Calculated properties

We ran DFT-r2SCAN on a V<sub>2</sub>TiO<sub>4</sub>(201) slab in Cmmm (remark: on (201), O next to V, H to Ti) and found that its DFT-r2SCAN reaction barrier for H<sub>2</sub>O dissociation starting from the free molecule and clean surface is 0.91 eV, its energy barrier for H<sub>2</sub>O dissociation from the molecularly adsorbed state (r²SCAN) is 1.76 eV and its E<sub>TS</sub>(H<sub>2</sub>O dissociation, r²SCAN) is 0.91 eV. We ran DFT-r2SCAN on a ZrGe(210) slab in Pnma (remark: on (210), with the saddle 0.21 eV below the gas) and found that its DFT-r2SCAN reaction barrier for H<sub>2</sub>O dissociation starting from the free molecule and clean surface is 0.00 eV. When the (121) surface of TaMnAl in Imma is calculated with DFT-r2SCAN (remark: on (121), with the saddle 0.51 eV below the gas), the DFT-r2SCAN reaction barrier for H<sub>2</sub>O dissociation starting from the free molecule and clean surface is 0.00 eV. We ran DFT-r2SCAN on the (110) surface of Fe8Ni in I4/mmm (remark: on the Fe side of (110), with the saddle 0.04 eV below the gas) and found that its DFT-r2SCAN reaction barrier for H<sub>2</sub>O dissociation starting from the free molecule and clean surface is 0.00 eV. When a zinc-blende Sn<sub>0.5</sub>Ge<sub>0.5</sub>(110) slab is calculated with DFT-r2SCAN (remark: on (110), nearest to Ge and Sn), the DFT-r2SCAN reaction barrier for H<sub>2</sub>O dissociation starting from the free molecule and clean surface is 0.16 eV, the energy barrier for H<sub>2</sub>O dissociation from the molecularly adsorbed state (r²SCAN) is 0.87 eV, the E<sub>TS</sub>(H<sub>2</sub>O dissociation, r²SCAN) is 0.16 eV and the r2SCAN final-state (FS) energy of H<sub>2</sub>O split into neighbouring adsorbates is -0.69 eV. We ran DFT-r2SCAN on a Ti<sub>4</sub>C<sub>3</sub>N(01-18) slab in R-3m (remark: on (01−18), with the saddle 0.21 eV below the gas) and found that its DFT-r2SCAN reaction barrier for H<sub>2</sub>O dissociation starting from the free molecule and clean surface is 0.00 eV. We ran DFT-r2SCAN on a SnGaSr(10-14) slab in P6<sub>3</sub>/mmc (remark: on (10−14), with the saddle 0.40 eV below the gas) and found that its DFT-r2SCAN reaction barrier for H<sub>2</sub>O dissociation starting from the free molecule and clean surface is 0.00 eV. We ran DFT-r2SCAN on the (111) surface of atokite (SnPd<sub>3</sub>) (remark: on (111), nearest to Pd and Sn) and found that its DFT-r2SCAN reaction barrier for H<sub>2</sub>O dissociation starting from the free molecule and clean surface is 0.87 eV, its energy barrier for H<sub>2</sub>O dissociation from the molecularly adsorbed state (r²SCAN) is 1.17 eV, its E<sub>TS</sub>(H<sub>2</sub>O dissociation, r²SCAN) is 0.87 eV and its r2SCAN final-state (FS) energy of H<sub>2</sub>O split into neighbouring adsorbates is 0.00 eV. We ran DFT-r2SCAN on a Hf<sub>4</sub>C<sub>3</sub>N(01-18) slab in R-3m (remark: on (01−18), with the saddle 0.59 eV below the gas) and found that its DFT-r2SCAN reaction barrier for H<sub>2</sub>O dissociation starting from the free molecule and clean surface is 0.00 eV. When a Cu<sub>2</sub>Hf(10-11) slab in P6/mmm is calculated with DFT-r2SCAN (remark: on (10−11), with the saddle 0.54 eV below the gas), the DFT-r2SCAN reaction barrier for H<sub>2</sub>O dissociation starting from the free molecule and clean surface is 0.00 eV. We ran DFT-r2SCAN on the (001) surface of TiPdAu2 in Pmmn (remark: on (001)) and found that its DFT-r2SCAN reaction barrier for H<sub>2</sub>O dissociation starting from the free molecule and clean surface is 0.00 eV. We ran DFT-r2SCAN on a PtNbSi(112) slab in Pnma (remark: on (112), with the saddle 0.52 eV below the gas) and found that its DFT-r2SCAN reaction barrier for H<sub>2</sub>O dissociation starting from the free molecule and clean surface is 0.00 eV.